## SH/H-terminated Ge(100)-(2×1), one SH and one H per dimer, with the SH groups all on one side of the row, etch step (*Ge)2(*GeH)Ge(SH) + HF(g) + HF(g) → (*Ge)2(*GeH)GeF + HF(g) + H2S(g) (HF replacing SH, with a second HF as the proton's relay), at a site where one Ge atom starts bonded to S at 2.26, Ge at 2.45, Ge at 2.46, Ge at 2.50 Å, 1.28 nm² cell
r2SCAN+rVV10 results
Ge-F separation at the saddle point (bond formed in the reaction): 2.00 Å
F-H separation at the saddle point (bond formed in the reaction): 0.96 Å
S-H separation at the saddle point (bond formed in the reaction): 1.36 Å
F-H distance at the transition state, a bond that the reaction breaks, shorter of two: 1.50 Å
F–H distance at the saddle point, longer of two bonds broken by the reaction: 1.96 Å
germanium-sulfur distance in the transition-state geometry, for the bond that breaks: 2.59 Å